Computed values

Compound, Space group, Method, Result
La3IrAg, Pnma, DFT (r2SCAN), "plasma energy 2.18 eV; r.m.s. Fermi speed 2.51 ×10⁵ m/s; bulk resistivity × electron mean free path 28.4 ×10⁻¹⁶ Ω m²; min. plasma freq. 1.80 eV; ωp,max 2.73 eV; ρ0λ along the best axis 18.8 ×10⁻¹⁶ Ω m²"
Ba₂PdPt₂, Immm, DFT (r2SCAN), atomic volume 25.2 A^3/atom
ZrNi4Zn3, Pmma, DFT (r2SCAN), orbital-resolved DOS at EF for Zr 4d (eV⁻¹ per Zr atom) 0.52; orbital-resolved DOS at EF for Ni 3d (eV⁻¹ per Ni atom) 0.35; orbital-resolved DOS at EF for Zn 3d (eV⁻¹ per Zn atom) 0.009
Sr₂Ag₆Zn₃, R3̄c, DFT (r2SCAN), imaginary part of the interband dielectric function at 3 eV 4.0; imaginary part of the interband dielectric function at 5 eV 3.9
Sr₂Ga₅Al₃, Ibam, DFT (r2SCAN), "plasma energy 4.18 eV; r.m.s. Fermi speed 8.00 ×10⁵ m/s; bulk resistivity × electron mean free path 24.0 ×10⁻¹⁶ Ω m²; min. plasma freq. 2.36 eV; ωp,max 4.94 eV; ρ0λ along the best axis 17.7 ×10⁻¹⁶ Ω m²"
Ca13Pt2, P-1, DFT (r2SCAN), ⟨q_Bader⟩(Ca) 0.59 e; ⟨q_Bader⟩(Pt) -3.52 e
La3Pt7Si4, C2/m, DFT (r2SCAN), atomic volume 18.5 A^3/atom
Chevrel-phase DyMo₆S₈, -, DFT (r2SCAN), electric field gradient Vzz at Mo 3.68 ×10²¹ V/m²; asymmetry parameter of the electric field gradient at Mo 0.78; magnitude of e²qQ/h at the Mo site 1.96 MHz; highest Mo NQR frequency 0.537 MHz